compound; system; method; remark; result
elementary step CCCHCHCHCC* + * → CCHCHCHCC* + C* on Rh(100); -; harmonic transition-state theory on r²SCAN+rVV10//rev-vdW-DF2; "the same calculation in rev-vdW-DF2 missed its lab check on barriers; the barrier may be far too high, as the path may not begin at the reactant's lowest pose"; "log10 of the rate constant of the forward reaction in s⁻¹ at 200 °C -3.0; log10 of the rate constant of the forward reaction in s⁻¹ at 300 °C 0.0; log10 of the rate constant of the forward reaction in s⁻¹ at 400 °C 2.1; log10 of the reverse rate constant in s⁻¹ at 300 °C, per site at unit coverages -6.0"
reaction SiH3Cl* → SiH3* + Cl* on Si-terminated CoSi2(111) precovered with 2.7 Me-amd per nm²; 1.49 nm² cell, Me-amd: N,N'-dimethylacetamidinate; harmonic transition-state theory on optB88-vdW//rev-vdW-DF2; "the same calculation in rev-vdW-DF2 missed its lab check on clean surfaces' barriers; the layer has a lower arrangement that the search missed; the saddle is mainly another motion than the bond's breaking"; "log10 of the rate constant of the forward reaction in s⁻¹ at 200 °C 3.5; log10 of the rate constant of the forward reaction in s⁻¹ at 300 °C 4.9; log10 of the rate constant of the forward reaction in s⁻¹ at 400 °C 5.9"
reaction Hf(N(CH3)2)Cp(NH)* + H* → HfCp(NH)* + HN(CH3)2* on Hf/N-terminated HfN(100); -; harmonic transition-state theory on optB88-vdW//rev-vdW-DF2; "the same calculation in rev-vdW-DF2 missed its lab check on barriers; a lower minimum lies just before the saddle"; "log10 of the forward rate constant in s⁻¹ at 200 °C, per site at unit coverages -7.8; log10 of the forward rate constant in s⁻¹ at 300 °C, per site at unit coverages -4.1; log10 of the forward rate constant in s⁻¹ at 400 °C, per site at unit coverages -1.5"
bond-breaking step MoO₂Br₂* → MoOBr₂* + O* on silicon-precovered molybdenum (321), 5.4 Si nm⁻²; in-plane cell area 1.11 nm²; harmonic transition-state theory on r²SCAN+rVV10//rev-vdW-DF2; "the same calculation in rev-vdW-DF2 missed its lab check on clean surfaces' barriers; it may split as it lands; may be too fast, as any rise to the separated fragments isn't counted"; "log10 of the rate constant of the forward reaction in s⁻¹ at 200 °C 8.3; log10 of the rate constant of the forward reaction in s⁻¹ at 300 °C 9.1; log10 of the rate constant of the forward reaction in s⁻¹ at 400 °C 9.6"